Computed values

Q: What does r²SCAN give for orthorhombic Rh2ZrGe in Cmcm, No. 63?
A: The states at the Fermi level is 0.51 per eV per atom.

Task: estimate the r²SCAN result for orthorhombic V2Fe3Ni3 in Pmmm, No. 47.
Answer: nearest neighbours (Ni–Ni) 2.49 Å, nearest neighbours (Fe–Ni) 2.50 Å and nearest neighbours (V–Fe) 2.51 Å

Task: estimate the r²SCAN result for LaIrPH in P4/nmm.
Answer: volume 16.4 Å³/atom

Q: What does r²SCAN give for tetragonal FeRh6Pd in P4/mmm, No. 123?
A: The net magnetic moment is 0.00 μB/atom.

Task: estimate the r²SCAN result for Rb2Ti2O5 in C2/m.
Answer: formation energy -2.90 eV/atom

Task: estimate the r²SCAN result for trigonal Sr2Ag6Zn in P-3m1, No. 164.
Answer: nearest neighbours (Ag–Zn) 2.72 Å and nearest neighbours (Sr–Ag) 3.22 Å

Q: What does r²SCAN give for silver subfluoride (Ag2F)?
A: The bulk modulus is 96 GPa.

Task: estimate the r²SCAN result for tetragonal Zr4AgZn in P4/mmm, No. 123.
Answer: reflectance (450 nm) 60 %, reflectance (550 nm) 55 %, reflectance (633 nm) 57 % and reflectance (650 nm) 58 %

Task: estimate the r²SCAN+U result for cubic Cu6IrO8Cl in Fm-3m, No. 225.
Answer: quadrupole coupling size (O) 3.57 MHz, highest NQR line (O) 1.06 MHz, field gradient Vzz (Cl) -0.092 ×10²¹ V/m², field gradient's asymmetry (Cl) 0.00, quadrupole coupling size (Cl) 0.182 MHz and highest NQR line (Cl) 0.091 MHz

Task: estimate the r²SCAN result for tetragonal YCo4Sn2Ge4 in I-42m, No. 121.
Answer: elastic constant (C11) 251 GPa, elastic constant (C12) 59.1 GPa, elastic constant (C13) 84.8 GPa, elastic constant (C33) 239 GPa, elastic constant (C44) 72.4 GPa and elastic constant (C66) 36.7 GPa

Q: What does r²SCAN give for Zr2CoNi6 in C2/m?
A: The magnetisation is 0.23 T and the spin polarisation at Fermi level is -28 %.

Task: estimate the r²SCAN+U result for orthorhombic NaCu3F6 in Cmmm, No. 65.
Answer: interband ε2 (3 eV) 0.42 and interband ε2 (5 eV) 0.53